Computed values

ωB97X-D3(BJ) run on vapor-phase conversion of RhCl3 into RhH(PH2)Cl3 via PH3 oxidative addition (remark: a ground state's spin is unsure; a species has a lower, rearranged form; the bond is only partly broken in the product) finished: P-H distance (broken bond, in the product) = 1.71 Å, P-H Mayer bond order (broken bond, in the product) = 0.39, Rh-P distance (new bond in the product) = 2.28 Å, Rh-P Mayer bond order (new bond in the product) = 0.87, Rh-H distance (new bond in the product) = 1.56 Å, Rh-H Mayer bond order (new bond in the product) = 0.54